formula & symmetry & system & functional & DOS within ~0.2 eV of E$_{F}$ [states/eV per atom] \\
\hline
ordered Ba$_{0.5}$Sr$_{0.5}$Au$_{2}$(11$\bar{2}$0) surface & P6/mmm & t$_{film}$ = 9.5 Å & r2SCAN & 0.334 \\